Crystal & System & Theory & Remark & Share of the named motion in the band [%] \\
\hline
hydroxylated m-HfO$_2$($\bar{1}$11) surface (OH coverage: 2.3 nm⁻² terminal, 2.3 nm⁻² bridging) & band of the skeletal bend at C bonded to Mo and O (mixed with the skeletal bend at Mo bonded to five C and O; the 3rd highest in wavenumber of 4 such; one mode per cell) at the reacting site after the step Mo(CO)6 → Mo(CO)5* + CO, 1.3 nm² supercell & r²SCAN+rVV10 & the product may have lower forms & 38 \\
α-cristobalite SiO2(101) with 2.4 OSiMe3 and 2.4 OH per nm² & band of the Si-O stretch of OH bonded to Si (mixed with the motion of the slab's own bonds; 4 modes per cell), 1.6 nm² cell & r²SCAN+rVV10 & one of several forms of this termination & 77 \\
(0001) surface of β-Si$_3$N$_4$ bearing 6.0 OH and 6.0 NH per square nanometer & band of the bend of OH bonded to Si (mixed with the Si-O stretch of OH bonded to Si; the lower in wavenumber of 2 such; one mode per cell) at the reacting site after the step O-H* + HfCl4 → O-HfCl3* + HCl, 1.5 nm² supercell & r²SCAN+rVV10 & the product may have lower forms & 48 \\
AlN(10$\bar{1}$0) fully covered with Al–NH$_2$ and N–H groups (one adsorbate per top-layer Al or N) & band of the wag of NH2 bonded to Al (mixed with the rock of NH2 bonded to Al; the higher in wavenumber of 2 such; one mode per cell) at the reacting site before the step N-H* + N-Hf(NH2)3* → (N)2Hf(NH2)2* + NH3 (earlier: HfCl4 binds at N-H and loses Cl as HCl, then NH3 replaces the grafted group's Cl with NH2, releasing HCl (three times)), 0.9 nm² supercell & r²SCAN+rVV10 & - & 30 \\
hydroxyl-terminated α-Al$_2$O$_3$(0001) (15.3 μ-OH/nm²) & band of the rock of CH3 bonded to Si (the 2nd highest in wavenumber of 3 such; 2 modes per cell) at the reacting site before the step O-SiMe3* + ZnEt2 → O-ZnEt* + SiMe3Et (earlier: SiMe3(NMe2) binds at O-H and loses NMe2 as HNMe2), 1.4 nm² supercell & r²SCAN+rVV10 & - & 57 \\
Ir(111) with 0.25 ML of O in fcc hollows, (2×2) & band of the scissor of CH2 bonded to C and Ir (mixed with the antisymmetric deformation of CH3 bonded to Pt; one mode per cell) at the reacting site after the step Pt(MeCp)Me3 → C9H15Pt* + H* (Pt(MeCp)Me3 dissociates at a C-H bond of the ring's methyl), 1.0 nm² supercell & r²SCAN+rVV10 & the product may have lower forms & 38 \\
bare Rh(111) & band of the rock of CH3 bonded to Al (mixed with the Al-C stretch of CH3 bonded to Al; 2 modes per cell) at the reacting site before the step Cl* + AlMe2* → AlMe2Cl (earlier: AlMe2Cl monomer dissociates at its bond to Cl), 1.0 nm² cell & r²SCAN+rVV10 & - & 68 \\
hydroxylated wurtzite ZnO(0001), with 5.6 bridging OH per nm² & band of the bend of OH bonded to Mo and Zn (mixed with the Mo-O stretch of OH bonded to Mo and Zn; the lower in wavenumber of 2 such; one mode per cell) at the reacting site after the step O-H* + MoO2Cl2 → O-MoO2Cl* + HCl, 1.1 nm² cell & r²SCAN+rVV10 & the slab has an unscreened polarization field; the product may have lower forms & 63 \\